{"compound": "WFeSi", "space_group": "F-43m", "method": "DFT (PBEsol)", "theoretical density [g/cm³]": 10.71, "E_hull (compound itself excluded from the hull) [meV/atom]": 71, "D(E_F) [per eV per atom]": 0.02}
{"compound": "CaCu3Ni2W2O12", "space_group": "Pn-3", "method": "r2SCAN+U", "theoretical density [g/cm³]": 7.25, "E_hull (compound itself excluded from the hull) [meV/atom]": 39}
{"compound": "InTiO3", "space_group": "P2_1/c", "method": "r2SCAN+U", "theoretical density [g/cm³]": 5.07, "E_hull (compound itself excluded from the hull) [meV/atom]": 20}
{"compound": "Y2Pt2Te5", "space_group": "R-3", "method": "r2SCAN+rVV10", "theoretical density [g/cm³]": 7.32, "E_hull (compound itself excluded from the hull) [meV/atom]": 88, "crystal binding energy relative to isolated atoms [eV/atom]": 4.74, "D(E_F) [per eV per atom]": 0.26}
{"compound": "ZrAlSb", "space_group": "P4/nmm", "method": "r2SCAN+rVV10", "theoretical density [g/cm³]": 6.07, "crystal binding energy relative to isolated atoms [eV/atom]": 4.64, "D(E_F) [per eV per atom]": 0.589}
{"compound": "Ti4Te5", "space_group": "P1", "method": "r2SCAN+rVV10", "theoretical density [g/cm³]": 6.24, "E_hull (compound itself excluded from the hull) [meV/atom]": 131, "crystal binding energy relative to isolated atoms [eV/atom]": 4.31}
{"compound": "Ge2As2Te5", "space_group": "P-3m1", "method": "vdW-DF3-opt2", "theoretical density [g/cm³]": 6.18, "E_hull (compound itself excluded from the hull) [meV/atom]": 6, "D(E_F) [per eV per atom]": 0.08, "experimental value": "density = 6.3 g/cm³ (trigonal, X-ray density)"}
{"compound": "Zr2WN4", "space_group": "P-3c1", "method": "r2SCAN meta-GGA", "theoretical density [g/cm³]": 8.22, "crystal binding energy relative to isolated atoms [eV/atom]": 6.82}
{"compound": "Cu3Te4Cl4", "space_group": "Cmce", "method": "optB86b-vdW", "theoretical density [g/cm³]": 4.92, "E_hull (compound itself excluded from the hull) [meV/atom]": 39}
{"compound": "Ho2Fe2Si2C", "space_group": "C2/m", "method": "r2SCAN meta-GGA", "theoretical density [g/cm³]": 7.87, "E_hull (compound itself excluded from the hull) [meV/atom]": -44, "D(E_F) [per eV per atom]": 0.33}
{"compound": "CuCoAuSe3", "space_group": "P3m1", "method": "r2SCAN+rVV10", "theoretical density [g/cm³]": 7.94, "E_hull (compound itself excluded from the hull) [meV/atom]": 62, "crystal binding energy relative to isolated atoms [eV/atom]": 3.71, "D(E_F) [per eV per atom]": 0.37}
{"compound": "InAlSnO4", "space_group": "Pnma", "method": "r2SCAN+rVV10", "theoretical density [g/cm³]": 5.55, "E_hull (compound itself excluded from the hull) [meV/atom]": 220, "crystal binding energy relative to isolated atoms [eV/atom]": 5.12, "D(E_F) [per eV per atom]": 0.02}
{"compound": "Pa2AlC2", "space_group": "Pnma", "method": "r2SCAN meta-GGA", "theoretical density [g/cm³]": 10.41, "E_hull (compound itself excluded from the hull) [meV/atom]": 164, "crystal binding energy relative to isolated atoms [eV/atom]": 6.66, "D(E_F) [per eV per atom]": 0.74}
{"compound": "Mo4Si", "space_group": "R-3c", "method": "r2SCAN meta-GGA", "theoretical density [g/cm³]": 9.21, "E_hull (compound itself excluded from the hull) [meV/atom]": 49, "crystal binding energy relative to isolated atoms [eV/atom]": 5.65, "D(E_F) [per eV per atom]": 0.60}
{"compound": "Ag2TcBr6", "space_group": "P-31m", "method": "r2SCAN meta-GGA", "theoretical density [g/cm³]": 5.48, "E_hull (compound itself excluded from the hull) [meV/atom]": 43, "crystal binding energy relative to isolated atoms [eV/atom]": 2.73}
{"compound": "CaBiFeO4", "space_group": "I4mm", "method": "r2SCAN+U", "theoretical density [g/cm³]": 6.82, "E_hull (compound itself excluded from the hull) [meV/atom]": 117}
{"compound": "Sc3NbN4", "space_group": "P-3m1", "method": "r2SCAN meta-GGA", "theoretical density [g/cm³]": 5.28, "E_hull (compound itself excluded from the hull) [meV/atom]": 173, "crystal binding energy relative to isolated atoms [eV/atom]": 6.56, "D(E_F) [per eV per atom]": 0.20}
{"compound": "ZnFeO2", "space_group": "Amm2", "method": "r2SCAN+U", "theoretical density [g/cm³]": 5.48, "E_hull (compound itself excluded from the hull) [meV/atom]": 60}
{"compound": "NiFe2Se3", "space_group": "P-1", "method": "r2SCAN+rVV10", "theoretical density [g/cm³]": 5.74, "E_hull (compound itself excluded from the hull) [meV/atom]": 44, "crystal binding energy relative to isolated atoms [eV/atom]": 4.13}
{"compound": "SbS2F6", "space_group": "C2", "method": "r2SCAN+rVV10", "theoretical density [g/cm³]": 3.57, "E_hull (compound itself excluded from the hull) [meV/atom]": 14, "crystal binding energy relative to isolated atoms [eV/atom]": 3.45}
{"compound": "Ag2RhSiSe5", "space_group": "P2_1", "method": "r2SCAN+rVV10", "theoretical density [g/cm³]": 6.10, "E_hull (compound itself excluded from the hull) [meV/atom]": 71, "crystal binding energy relative to isolated atoms [eV/atom]": 3.71}
{"compound": "Ga2SnO3", "space_group": "C2/m", "system": "no spin", "method": "r2SCAN+rVV10", "theoretical density [g/cm³]": 6.34, "crystal binding energy relative to isolated atoms [eV/atom]": 4.76, "D(E_F) [per eV per atom]": 0.082}
{"compound": "Sr5P2O2", "space_group": "Pnma", "method": "r2SCAN meta-GGA", "theoretical density [g/cm³]": 3.78, "E_hull (compound itself excluded from the hull) [meV/atom]": 37, "crystal binding energy relative to isolated atoms [eV/atom]": 4.39}
{"compound": "Y3NiO6", "space_group": "Pbam", "method": "r2SCAN+U", "theoretical density [g/cm³]": 5.13, "E_hull (compound itself excluded from the hull) [meV/atom]": 99}